V2SiGe (P21)
functional: PET-OMAD-S (machine-learned potential)
transverse speed of sound in a polycrystal: 3.571 km/s
elastic Debye temperature: 499.4 K

Cs4KRb3Te4 (P-43m)
functional: GGA-PBEsol
transverse speed of sound in a polycrystal: 1.151 km/s
elastic Debye temperature: 102.4 K

PbMgCd2TeSSe2 (P1)
functional: GGA-PBEsol
transverse speed of sound in a polycrystal: 1.391 km/s
elastic Debye temperature: 151.2 K

K2ScInI4Br2 (P-1)
functional: GGA-PBEsol
transverse speed of sound in a polycrystal: 1.197 km/s
elastic Debye temperature: 117.9 K

TaNbW2BC (P1)
functional: PET-OMat-S (machine-learned potential)
transverse speed of sound in a polycrystal: 2.802 km/s
elastic Debye temperature: 391.1 K

AgZnAlS3 (Cm)
functional: GGA-PBEsol
transverse speed of sound in a polycrystal: 2.513 km/s
elastic Debye temperature: 308.7 K

K3RbBeP2 (R3m)
functional: GGA-PBEsol
transverse speed of sound in a polycrystal: 2.099 km/s
elastic Debye temperature: 219.2 K

Y4HfZrN6 (C2/m)
functional: MACE-MPA-0 (machine-learned potential)
transverse speed of sound in a polycrystal: 4.240 km/s
elastic Debye temperature: 583.7 K

CdAlInSeTe3 (P1)
functional: PET-OMat-S+D3(BJ) (machine-learned potential)
transverse speed of sound in a polycrystal: 1.784 km/s
elastic Debye temperature: 187.0 K

CaO3 (Aea2)
functional: DFT-LDA
transverse speed of sound in a polycrystal: 3.029 km/s
elastic Debye temperature: 452.0 K

Na2Al2OSe3 (C2)
functional: HSE06 hybrid DFT
transverse speed of sound in a polycrystal: 2.196 km/s
elastic Debye temperature: 260.0 K

MoSiGe (P3212)
functional: GGA-PBEsol
transverse speed of sound in a polycrystal: 4.184 km/s
elastic Debye temperature: 571.8 K

AlGa3O4 (C2)
functional: GGA-PBEsol
transverse speed of sound in a polycrystal: 3.334 km/s
elastic Debye temperature: 467.3 K

Zn2CdSe2Te (Cmc21)
functional: GGA-PBEsol
transverse speed of sound in a polycrystal: 1.948 km/s
elastic Debye temperature: 219.9 K

In2PbCl2Br2 (C2/m)
functional: rVV10
transverse speed of sound in a polycrystal: 0.994 km/s
elastic Debye temperature: 103.9 K

WRh (Pmma)
functional: r2SCAN meta-GGA
transverse speed of sound in a polycrystal: 3.067 km/s
elastic Debye temperature: 416.6 K

Pb2Sb2O4BrCl (Amm2)
functional: MACE-MPA-0 (machine-learned potential)
transverse speed of sound in a polycrystal: 1.727 km/s
elastic Debye temperature: 210.5 K

Na2YSbO4 (P2/m)
functional: vdW-DF2
transverse speed of sound in a polycrystal: 3.115 km/s
elastic Debye temperature: 419.0 K

Y2SeS2 (C2/c)
functional: GGA-PBEsol
transverse speed of sound in a polycrystal: 2.744 km/s
elastic Debye temperature: 305.6 K

Sc9HfZr2 (Immm)
functional: MACE-MPA-0 (machine-learned potential)
transverse speed of sound in a polycrystal: 2.844 km/s
elastic Debye temperature: 326.8 K

Ti3GaB (Cmcm)
functional: GGA-PBEsol
transverse speed of sound in a polycrystal: 3.889 km/s
elastic Debye temperature: 528.9 K

Sn3Si2Ge (Imm2)
functional: DFT-LDA
transverse speed of sound in a polycrystal: 2.869 km/s
elastic Debye temperature: 318.7 K

BaRuPb2O6 (R-3)
functional: GGA-PBEsol
transverse speed of sound in a polycrystal: 1.596 km/s
elastic Debye temperature: 214.8 K

Rb2PdOSe (Imm2)
functional: GGA-PBEsol
transverse speed of sound in a polycrystal: 1.522 km/s
elastic Debye temperature: 178.0 K